Q: What does PET-OMAD-S (machine-learned potential) give for GaBSb2 [P-4m2]?
A: The Voigt–Reuss–Hill shear modulus is 38.18 GPa, the isotropic Young's modulus in the Voigt–Reuss–Hill (VRH) scheme is 96.76 GPa, the elastic modulus C11 is 125.1 GPa, the elastic modulus C12 is 28.59 GPa, the elastic modulus C13 is 50.78 GPa and the elastic modulus C33 is 113.1 GPa.

Task: estimate the MACE-MPA-0 (machine-learned potential) result for YGaN2 [Cm, no. 8].
Answer: Voigt–Reuss–Hill shear modulus 35.60 GPa, isotropic Young's modulus in the Voigt–Reuss–Hill (VRH) scheme 95.84 GPa, isotropic Poisson ratio (VRH) 0.346, v_L (polycrystal) 5.369 km s⁻¹, S-wave velocity of the polycrystalline material 2.604 km s⁻¹ and Debye temperature derived from elastic moduli 355.2 K

Q: What does GGA-PBE give for 2H-carborundum [P63mc, no. 186]?
A: The Voigt–Reuss–Hill shear modulus is 182.9 GPa, the isotropic Young's modulus in the Voigt–Reuss–Hill (VRH) scheme is 427.4 GPa, the total-energy difference E − E_R-3m is -321.3 meV atom⁻¹, the isotropic Poisson ratio (VRH) is 0.168 and the empirical Vickers hardness estimate is 27.62 GPa.
As measured, SiC (phase not stated) has a shear modulus of 174 GPa (ceramic, reaction bonded, density 3210 kg/m3) and a Knoop hardness of 2600 kgf/mm² (500 g load). As measured, SiC (α (mainly 6H), P63mc) has a Poisson's ratio of 0.16 (ceramic, hot-pressed, Al-based sintering aid, ultrasonic wave speeds). As measured, SiC (α, P63mc) has a Young's modulus of 490 GPa (single crystal, whisker, tensile modulus along whisker axis).

Task: estimate the MACE-MPA-0 (machine-learned potential) result for NbCrCN [P3m1].
Answer: Voigt–Reuss–Hill shear modulus 114.0 GPa, isotropic Young's modulus in the Voigt–Reuss–Hill (VRH) scheme 296.8 GPa, elastic modulus C11 376.6 GPa, elastic modulus C12 144.5 GPa, elastic modulus C13 196.8 GPa and elastic modulus C33 437.2 GPa

Task: estimate the MACE-MPA-0 (machine-learned potential) result for RuCoNi2Ge4 [Pm, no. 6].
Answer: Voigt–Reuss–Hill shear modulus 56.70 GPa, isotropic Young's modulus in the Voigt–Reuss–Hill (VRH) scheme 149.7 GPa, isotropic Poisson ratio (VRH) 0.320, v_L (polycrystal) 5.051 km s⁻¹, S-wave velocity of the polycrystalline material 2.600 km s⁻¹ and Debye temperature derived from elastic moduli 359.2 K

Q: What does Stillinger-Weber (force field) give for Cd4S2SeTe [Pm, no. 6]?
A: The Voigt–Reuss–Hill shear modulus is 31.18 GPa, the isotropic Young's modulus in the Voigt–Reuss–Hill (VRH) scheme is 78.38 GPa, the isotropic Poisson ratio (VRH) is 0.257, the v_L (polycrystal) is 4.198 km s⁻¹, the S-wave velocity of the polycrystalline material is 2.401 km s⁻¹ and the Debye temperature derived from elastic moduli is 262.7 K.

Task: estimate the Stillinger-Weber (force field) result for HgZn4S4Se [R3m, no. 160].
Answer: Voigt–Reuss–Hill shear modulus 28.45 GPa, isotropic Young's modulus in the Voigt–Reuss–Hill (VRH) scheme 76.55 GPa, elastic modulus C11 120.7 GPa, elastic modulus C12 62.16 GPa, elastic modulus C13 61.03 GPa and elastic modulus C33 132.7 GPa

Task: estimate the PET-MAD-S 1.6 (machine-learned potential) result for InBP2 [P3m1, no. 156].
Answer: Voigt–Reuss–Hill shear modulus 48.34 GPa, isotropic Young's modulus in the Voigt–Reuss–Hill (VRH) scheme 122.9 GPa, elastic modulus C11 135.6 GPa, elastic modulus C12 47.93 GPa, elastic modulus C13 54.13 GPa and elastic modulus C33 254.2 GPa

Q: What does PET-OMat-S (machine-learned potential) give for ordered AlAs0.75Sb0.25 [Pmm2, no. 25]?
A: The Voigt–Reuss–Hill shear modulus is 36.50 GPa, the isotropic Young's modulus in the Voigt–Reuss–Hill (VRH) scheme is 91.54 GPa, the isotropic Poisson ratio (VRH) is 0.254, the empirical Vickers hardness estimate is 5.512 GPa, the v_L (polycrystal) is 5.426 km s⁻¹ and the S-wave velocity of the polycrystalline material is 3.116 km s⁻¹.

Q: What does PET-MAD-S 1.6+D3(BJ) (machine-learned potential) give for YAlN2 [R-3m, no. 166]?
A: The Voigt–Reuss–Hill shear modulus is 113.6 GPa, the isotropic Young's modulus in the Voigt–Reuss–Hill (VRH) scheme is 284.6 GPa, the elastic modulus C11 is 353.1 GPa, the elastic modulus C12 is 127.2 GPa, the elastic modulus C13 is 83.33 GPa and the elastic modulus C33 is 433.6 GPa.

Task: estimate the GGA-PBEsol result for Ga3As2Sb [I-4m2, no. 119] (in the Al3As2Sb lattice).
Answer: Voigt–Reuss–Hill shear modulus 36.36 GPa, isotropic Young's modulus in the Voigt–Reuss–Hill (VRH) scheme 91.23 GPa, elastic modulus C11 116.7 GPa, elastic modulus C12 25.06 GPa, elastic modulus C13 44.65 GPa and elastic modulus C33 95.51 GPa

Task: estimate the DFT-LDA result for In2PSb [P3m1] (remark: doubtful).
Answer: Voigt–Reuss–Hill shear modulus 24.48 GPa, isotropic Young's modulus in the Voigt–Reuss–Hill (VRH) scheme 63.97 GPa, elastic modulus C11 88.55 GPa, elastic modulus C12 42.51 GPa, elastic modulus C13 30.67 GPa and elastic modulus C33 111.4 GPa